{"compound": "2,2,6,6-tetramethyl-3,5-heptanedione (enol) adsorbed on amorphous SiO2 with 4.1 OH per nm²", "system": "molecular adsorption, coverage 0.34 nm⁻²", "method": "r2SCAN+rVV10", "remark": "one small patch, and a learned potential made the glass; the surface is metastable, as it has a lower form", "smallest H-acceptor separation among surface-donated O-H···O hydrogen bonds [angstrom]": 1.72, "largest change in d(O–H) from the free to the adsorbed molecule [angstrom]": -0.019, "largest change in d(C–O) from the free to the adsorbed molecule [angstrom]": 0.015, "largest C-C bond length change upon adsorption [angstrom]": -0.011}